DFT results

compound	theory	remark	substitution energy of Ge for Si relative to bulk Ge and bulk Si [eV]
CoSi$_2$(110) slab with one Ge atom substituted at the Si site 3.8 Å below its Co/Si-terminated surface	r²SCAN+rVV10 on rescaled rev-vdW-DF2 geometries	the same calculation in rev-vdW-DF2 missed its lab check on pure metals	0.72